First-principles data

Formula & Space group & Case & Method & Result \\
\hline
Mg$_{3}$CdTe$_{4}$ & P$\bar{4}$3m & Er$_\text{Cd}$, chemically ordered alloy & DD-RSH-CAM & nearest-neighbour Er–Te distance, charge state 0 2.94 angstrom; Δr(Er) from the lattice site, q = 0 0.47 angstrom; nearest-neighbour Er–Te distance, charge state -1 2.95 angstrom; Δr(Er) from the lattice site, q = -1 0.49 angstrom \\
rhombohedral Sb2Te3 & R-3m & Er on Sb's site & DFT-HSE06 & nearest-neighbour Er–Te distance, charge state 0 3.04 angstrom; Δr(Er) from the lattice site, q = 0 0.13 angstrom \\